| Crystal | Space group | Theory | Remark | Highest-frequency Γ mode without LO–TO splitting [cm^-1] |
|---|---|---|---|---|
| Ga4AlSb3As2 | Imm2, no. 44 | MACE-MPA-0 (machine-learned potential) | without LO-TO splitting | 293 |
| strontium hafnate (SrHfO3) | Cmcm, no. 63 | DFT-PBEsol | without LO-TO splitting | 810 |